{"compound": "PdSeO3 (palladium selenite)", "system": "point defect V_Se⁰ in a sheet, 40-atom cell", "method": "PBEsol", "remark": "doubtful", "IP [eV]": 5.26}
{"compound": "(010) InAl2P3 surface", "space_group": "Cc", "system": "17.8 Å film", "method": "WC", "IP [eV]": 5.38}
{"compound": "(11-20) InGaP2 surface", "space_group": "P3m1", "system": "8.0 Å film", "method": "rev-vdW-DF2", "IP [eV]": 5.58}
{"compound": "CaO4Cl2", "system": "two-dimensional structure", "method": "HISS", "IP [eV]": 6.46}